Calculated properties

a free-standing brookite TiO2(111) slab with 5 cation layers (Miller indices referred to a 9.2 × 5.4 × 5.1 Å cell, clean surface) was studied in one-shot HSE06 on r2SCAN+rVV10 orbitals and geometries (remark: not checked against measurements; one-shot gaps come out too wide in this compound; the k-mesh can miss a band edge), where its electron affinity (EA) based on the bulk conduction band edge, averaged over the top and bottom surfaces equals 4.08 eV.

Within r2SCAN-D4//ωB97X-D3(BJ), dissociative ionization of gaseous GaH2(PH3) by electron impact to give GaH2 + PH3⁺ + 2 e⁻ (remark: not checked against measurements) is found to have a thermochemical onset at 0 K of 10.27 eV.